Calculated properties

We ran r2SCAN on Gd2Co7 (R-3m) and found that its mean Bader basin volume (Gd) is 16.5 Å³ and its mean Bader basin volume (Co) is 14.0 Å³.

We ran r2SCAN+rVV10 on KReH2Cl8 (P-1) and found that its mean Bader basin volume (K) is 22.5 Å³, its mean Bader basin volume (Re) is 12.3 Å³, its mean Bader basin volume (H) is 3.6 Å³ and its mean Bader basin volume (Cl) is 28.8 Å³.

When Cu2Se (C2/m) is calculated with r2SCAN+rVV10, the mean Bader basin volume (Cu) is 11.9 Å³ and the mean Bader basin volume (Se) is 25.0 Å³.

When Ti6ON5 (C2/m) is calculated with r2SCAN, the mean Bader basin volume (Ti) is 7.9 Å³, the mean Bader basin volume (O) is 11.0 Å³ and the mean Bader basin volume (N) is 11.3 Å³.

We ran r2SCAN on Ba2NiIr3Sn4 (P-4m2) and found that its mean Bader basin volume (Ba) is 24.7 Å³, its mean Bader basin volume (Ni) is 17.2 Å³, its mean Bader basin volume (Ir) is 26.8 Å³ and its mean Bader basin volume (Sn) is 21.2 Å³.

We ran r2SCAN+rVV10 on CsSbSiS4 (P21/m) and found that its mean Bader basin volume (Cs) is 38.5 Å³, its mean Bader basin volume (Sb) is 21.9 Å³, its mean Bader basin volume (Si) is 5.5 Å³ and its mean Bader basin volume (S) is 31.9 Å³.

When hexagonal RbNiF3 (P63/mmc) is calculated with r2SCAN+U, the mean Bader basin volume (Rb) is 22.3 Å³, the mean Bader basin volume (Ni) is 8.7 Å³ and the mean Bader basin volume (F) is 13.2 Å³.

When ZrPtIn (P-62c) is calculated with r2SCAN, the mean Bader basin volume (Zr) is 14.5 Å³, the mean Bader basin volume (Pt) is 25.1 Å³ and the mean Bader basin volume (In) is 18.9 Å³.

When Ca6Mg2Ir (Fm-3m) is calculated with r2SCAN, the mean Bader basin volume (Ca) is 21.0 Å³, the mean Bader basin volume (Mg) is 63.9 Å³ and the mean Bader basin volume (Ir) is 49.0 Å³.

When CdSO3 (R-3) is calculated with r2SCAN, the mean Bader basin volume (Cd) is 14.8 Å³, the mean Bader basin volume (S) is 13.6 Å³ and the mean Bader basin volume (O) is 14.3 Å³.

When CdRhF5 (C2/c) is calculated with r2SCAN, the mean Bader basin volume (Cd) is 14.0 Å³, the mean Bader basin volume (Rh) is 12.4 Å³ and the mean Bader basin volume (F) is 14.6 Å³.

We ran r2SCAN on MgHgP2O7 (P-1) and found that its mean Bader basin volume (Mg) is 4.8 Å³, its mean Bader basin volume (Hg) is 18.1 Å³, its mean Bader basin volume (P) is 2.7 Å³ and its mean Bader basin volume (O) is 14.1 Å³.